Calculated properties

At the HSE06 level, CuNiZn2 (P4/mmm) shows an E_f of -0.2 eV atom⁻¹.
At the r2SCAN level, InGa2B2Sb5 (R3m) shows an E_f of 0.2 eV atom⁻¹.
At the r2SCAN level, L21 TaFe2Al shows an E_f of -0.3 eV atom⁻¹.
At the r2SCAN level, CsLiAgCl2I (P2_1) shows an E_f of -1.5 eV atom⁻¹.
According to r2SCAN, lanthanum tantalate (LaTaO4) (C2/m) has an E_f of -3.4 eV atom⁻¹.
According to HSE06, BaBiAs (P21/m) has an E_f of -0.8 eV atom⁻¹.
According to RPA@r2SCAN, Nb2Ni (P6_3/mmc) has an E_f of 0.0 eV atom⁻¹.
At the RPA@r2SCAN level, GaP (P-6m2) shows an E_f of 0.1 eV atom⁻¹. In experiments on GaP (zincblende, F-43m), the formation enthalpy is -100.4 kJ/mol (298.15 K).
At the r2SCAN+rVV10 level, ReSSe (C2/m) shows an E_f of -0.2 eV atom⁻¹.
According to r2SCAN, Au5InAl4 (P4/mmm) has an E_f of -0.2 eV atom⁻¹.
At the r2SCAN level, TaTiSi2P2 (P4mm) shows an E_f of -0.7 eV atom⁻¹.
According to LDA, full-Heusler ScPd2Sn has an E_f of -0.9 eV atom⁻¹.